Computed values

DFT-r2SCAN gives rocksaline MgMoN<sub>2</sub> a directional harmonic mean hole mass ⟨1/m<sub>h</sub>*⟩⁻¹ of 0.418 m_0. DFT-PBEsol gives Au1 Cl4 Na1 [#15] (remark: doubtful) a directional harmonic mean hole mass ⟨1/m<sub>h</sub>*⟩⁻¹ of 2.633 m_0. r2SCAN+D3(BJ)-ATM predicts that C<sub>8</sub>H<sub>20</sub>Cl<sub>4</sub>Se<sub>2</sub>Sn [#14] (pressure: 1 GPa) (remark: doubtful) has a directional harmonic mean hole mass ⟨1/m<sub>h</sub>*⟩⁻¹ of 2.675 m_0. DFT-r2SCAN predicts that C3H9Br2ISe [C2/c] (remark: doubtful) has a directional harmonic mean hole mass ⟨1/m<sub>h</sub>*⟩⁻¹ of 9.177 m_0. DFT-r2SCAN gives O6 Sn1 Ta2 [#15] (pressure: 10 GPa) a directional harmonic mean hole mass ⟨1/m<sub>h</sub>*⟩⁻¹ of 1.078 m_0. rev-vdW-DF2 predicts that Sn3SiS4Se4 [P2/m] (on the lattice of Sn3GeS4Se4) has a directional harmonic mean hole mass ⟨1/m<sub>h</sub>*⟩⁻¹ of 0.787 m_0. DFT-PBEsol predicts that Cd2 Hg2 Mg1 S5 [#160] (pressure: 4 GPa) has a directional harmonic mean hole mass ⟨1/m<sub>h</sub>*⟩⁻¹ of 0.208 m_0. DFT-PBEsol gives F6 Mn1 Tc1 [#225] (ferromagnetic configuration) (remark: doubtful) a directional harmonic mean hole mass ⟨1/m<sub>h</sub>*⟩⁻¹ of 1.120 m_0. HSE06+D3(BJ) predicts that C12H8AgN5O3 [C2, monoclinic] (remark: doubtful) has a directional harmonic mean hole mass ⟨1/m<sub>h</sub>*⟩⁻¹ of 4.148 m_0. r2SCAN+D3(BJ) predicts that As2 S2 Se1 [#166] has a directional harmonic mean hole mass ⟨1/m<sub>h</sub>*⟩⁻¹ of 0.450 m_0. DFT (LDA) gives In1 P1 Te1 Zn1 [#160] a directional harmonic mean hole mass ⟨1/m<sub>h</sub>*⟩⁻¹ of 0.147 m_0. DFT-r2SCAN gives Au2 Ga1 La1 O4 [#12] (remark: doubtful) a directional harmonic mean hole mass ⟨1/m<sub>h</sub>*⟩⁻¹ of 0.656 m_0. DFT-PBEsol gives 2H-InAgO2 [P63/mmc] (remark: doubtful: the gap is so narrow that the bands may be inverted) a directional harmonic mean hole mass ⟨1/m<sub>h</sub>*⟩⁻¹ of 1.167 m_0. DFT-PBEsol gives chalcopyrite MgSiN<sub>2</sub> [#122] (biaxially strained by +1.2% in the (001) plane) (remark: doubtful) a directional harmonic mean hole mass ⟨1/m<sub>h</sub>*⟩⁻¹ of 1.378 m_0. r2SCAN+D3(BJ) predicts that CuGaSe2 [Ibam] has a directional harmonic mean hole mass ⟨1/m<sub>h</sub>*⟩⁻¹ of 0.445 m_0. As measured, CuGaSe2 (phase not stated) has a hole mass of 1.23 m_e (single crystal, 10 K, uppermost valence band V1 (Gamma7), exciton reflectivity analysis). DFT-r2SCAN predicts that KSbBr4 [C2/m] has a directional harmonic mean hole mass ⟨1/m<sub>h</sub>*⟩⁻¹ of 0.947 m_0. mBJ predicts that Cl2 H4 Mn1 O2 [#12] (uniaxial [001] strain of +3%, laterally clamped) (remark: not the ground state; doubtful) has a directional harmonic mean hole mass ⟨1/m<sub>h</sub>*⟩⁻¹ of 2.801 m_0. HISS predicts that F6 Ga1 In1 Ni1 [#149] has a directional harmonic mean hole mass ⟨1/m<sub>h</sub>*⟩⁻¹ of 1.626 m_0, a G<sub>Hill</sub> of 14.86 GPa, a Hill-averaged Young's modulus of 39.70 GPa, a largest atomic spin magnetic moment of 1.816 Bohr magnetons, a polycrystalline Poisson's ratio ν (Hill average) of 0.336 and a speed of sound (longitudinal, polycrystalline) of 3.830 km s⁻¹. DFT-PBEsol gives In2 N4 Sc1 Y1 [#160] (biaxially strained by +3% in the (0001) plane) a directional harmonic mean hole mass ⟨1/m<sub>h</sub>*⟩⁻¹ of 0.633 m_0, a ΔE vs. the undeformed cell of 26.38 meV atom⁻¹ and a mean in-plane stress σ<sub>∥</sub> (positive = tensile) of 10.74 GPa. r2SCAN+D3(BJ) predicts that C<sub>4</sub>H<sub>2</sub>N<sub>10</sub>O<sub>7</sub> [#7] (pressure: 3 GPa) has a directional harmonic mean hole mass ⟨1/m<sub>h</sub>*⟩⁻¹ of 2.695 m_0. rev-vdW-DF2 predicts that Bi4 S9 Sb2 [#8] has a directional harmonic mean hole mass ⟨1/m<sub>h</sub>*⟩⁻¹ of 0.428 m_0. DFT-r2SCAN gives Ag2 Li2 S4 Ti1 [#39] a directional harmonic mean hole mass ⟨1/m<sub>h</sub>*⟩⁻¹ of 1.007 m_0. GLLB-SC gives SiSn [I-4] (+1.6% biaxial strain in the (001) plane, other dimensions held) a directional harmonic mean hole mass ⟨1/m<sub>h</sub>*⟩⁻¹ of 0.113 m_0. GLLB-SC gives S1 Te2 Zn3 [#156] a directional harmonic mean hole mass ⟨1/m<sub>h</sub>*⟩⁻¹ of 0.286 m_0.